PBEsol gives Cu2CdGeSe2Te2 [Fmm2, orthorhombic] a formation energy of -0.21 eV/atom.

r2SCAN predicts that Pb3Ag2Zn2P4 [P-3m1] has a formation energy of -0.02 eV/atom.

PBEsol predicts that ZrTi2S [Cmcm] has a formation energy of -1.01 eV/atom.

WC predicts that PbHg4S3Te2 [I4/mmm, tetragonal] (remark: doubtful: it includes the strain energy of another functional's geometry) has a formation energy of -0.33 eV/atom.

LDA gives LiCd2GaSe4 [I-4, tetragonal] a formation energy of -0.72 eV/atom.

PBEsol predicts that Sr2NiO3F [P4/nmm, tetragonal] has a formation energy of -2.40 eV/atom.

MACE-MPA-0 (machine-learned potential) gives MgSn2O3 [P4mm] (remark: doubtful: it includes the strain energy of another functional's geometry) a formation energy of -1.74 eV/atom.

LAK predicts that CdTa2Mo [P4/mmm, tetragonal] has a formation energy of 0.11 eV/atom.

PBEsol gives ScCoBC [Pmc2_1, orthorhombic] a formation energy of -0.39 eV/atom.

optB88-vdW predicts that Ti4CdSb [P-6m2, hexagonal] (remark: doubtful: it includes the strain energy of another functional's geometry) has a formation energy of -0.20 eV/atom.

LAK predicts that BaHfPd2Sb2 [P-3m1] (remark: doubtful: it includes the strain energy of another functional's geometry) has a formation energy of -0.81 eV/atom.

N12 gives Cs2SeI6 [Fm-3m] a formation energy of -0.70 eV/atom.

r²SCAN+rVV10 predicts that CrPt3Se8 [C2/m, monoclinic] (remark: doubtful: it includes the strain energy of another functional's geometry) has a formation energy of -0.49 eV/atom.

HSE06 predicts that Zr4ZnCdN [P-1, triclinic] has a formation energy of -0.68 eV/atom.

PBEsol predicts that LaAu4Sn [F-43m] has a formation energy of -0.48 eV/atom.

MS-B86bl gives Ti3PtO [Pm-3m] a formation energy of -1.49 eV/atom.

PET-OMat-S (machine-learned potential) gives Al5AgSeS7 [R3m, rhombohedral] a formation energy of -0.93 eV/atom.

r²SCAN+rVV10 predicts that CuP2MoSe6 [C2/m, monoclinic] has a formation energy of -0.17 eV/atom.

r2SCAN gives SbGa3S4Te2 [Cm, monoclinic] a formation energy of -0.49 eV/atom.

MS-B86bl predicts that In4MnPd5 [P4/mmm] (remark: not the ground state; doubtful: it includes the strain energy of another functional's geometry) has a formation energy of -0.52 eV/atom.

r2SCAN gives BiSc3O6 [R-3, rhombohedral] a formation energy of -3.10 eV/atom.

PBEsol gives Hf2ZrCo9 [R-3m, rhombohedral] a formation energy of -0.32 eV/atom.

HSE06 gives ordered ScP0.5Sb0.5 [P6_3/mmc, hexagonal] a formation energy of -1.40 eV/atom.

rVV10 gives Ni2CuTe6 [C2/m, monoclinic] a formation energy of -0.11 eV/atom.

MS1 gives V3PdCu [I4mm, tetragonal] (remark: doubtful: it includes the strain energy of another functional's geometry) a formation energy of -0.15 eV/atom.

PET-OMat-S (machine-learned potential) predicts that SnGe7SeTe7 [Cm, monoclinic] has a formation energy of -0.13 eV/atom.

r2SCAN predicts that Co2PtNi4 [Imm2, orthorhombic] has a formation energy of -0.03 eV/atom.

r²SCAN+rVV10 gives CrMnSe4 [C2/m] a formation energy of -0.70 eV/atom.

LDA gives Zr3V3Ir2 [Pmm2, orthorhombic] (remark: doubtful: it includes the strain energy of another functional's geometry) a formation energy of -0.31 eV/atom.

OFR2 predicts that Zr3PbO [Cmcm, orthorhombic] has a formation energy of -1.22 eV/atom.

PBEsol gives YAgO2 [P6_3/mmc, hexagonal] a formation energy of -2.35 eV/atom.

HSE06 gives K2Cu [P6/mmm, hexagonal] a formation energy of 0.45 eV/atom.